DFT results

Crystal & Space group & Case & Theory & Remark & Result \\
\hline
Ru1 Ti1 & Pm-3m, No. 221 & Rh substituting for Ti (Rh$_\text{Ti}$) & PBEsol on r2SCAN geometries & not checked against measurements & heat of solution of rhodium (references: bulk Rh and bulk Ti) 2.50 eV \\
Al1 N2 Ti1 & I4$_{1}$/amd, No. 141 & B interstitial defect (B$_\text{i}$), energetically preferred site, B with 3 N and 1 Al neighbors, B$_{2}$H$_{6}$ as the B source, H$_{2}$ released & PBEsol on rescaled r2SCAN geometries & not checked against measurements & E$_{sol}$ (no ZPE) 5.21 eV; ΔE$_{sol}$ (with r2SCAN ZPE correction) 4.93 eV \\
amorphous Zr2Al2O7 & - & one triplet O2 molecule, at one cell's lowest site, centred 0.97 Å from the nearest atom of the undisturbed glass, closest contact O to Al 2.00 Å & PBE0-D3(BJ) on r2SCAN+rVV10 geometries & not checked against measurements; a learned potential made the glass; bonds of the glass change; the search can miss sites where the gas takes an electron or reacts & solution energy (relative to the free gas, negative if bound) 1.80 eV \\
N5 Ta4 & I4/m, No. 87 & Zn substituting for Ta (Zn$_\text{Ta}$), Δμ$_{i}$ ≤ 0 and vacancy E$_{f}$ ≥ 0 as the only bounds on the rich limits, no limits from other compounds & PBEsol on r2SCAN geometries & not checked against measurements & dissolution energy of Zn from bulk Zn (Ta-rich) 3.29 eV; dissolution energy of Zn from bulk Zn (N-rich) 0.46 eV \\
vanadium nitride (VN) & P-6m2, No. 187 & Be substituting for N (Be$_\text{N}$), Δμ$_{i}$ ≤ 0 and vacancy E$_{f}$ ≥ 0 as the only bounds on the rich limits, no limits from other compounds & DFT (r2SCAN) & not checked against measurements; a structure wasn't relaxed in its final electronic state & dissolution energy of Be from bulk Be (V-rich) 4.16 eV; dissolution energy of Be from bulk Be (N-rich) 6.87 eV \\
Al1 C1 Ti2 & P6$_{3}$/mmc, No. 194 & P interstitial defect (P$_\text{i}$), energetically preferred site, P with 3 Al and 6 Ti neighbors, PH$_{3}$ as the P source, H$_{2}$ released & RPBE on rescaled r2SCAN geometries & not checked against measurements & E$_{sol}$ (no ZPE) -0.09 eV; ΔE$_{sol}$ (with r2SCAN ZPE correction) -0.26 eV \\
Al1 C1 Ta2 & P6$_{3}$/mmc, No. 194 & V_C–N complex, C vacancy creation plus N insertion beside 6 Ta, chemical potentials set by N$_{2}$ gas and pure carbon & DFT (r2SCAN) & not checked against measurements & E$_{sol}$ (no ZPE) -0.38 eV; heat of solution with zero-point correction -0.36 eV \\
amorphous W$_{4}$N with one added Sb atom & - & largest-void insertion with ionic relaxation, mean of the per-site values & DFT (r2SCAN) & not checked against measurements; a learned potential made the glass & incorporation energy with respect to bulk Sb 1.86 eV \\